Computed values

Pb2SSe (P4mm, tetragonal) by r²SCAN+rVV10 -> direction-averaged hole mass m_h (harmonic mean) 0.133 m₀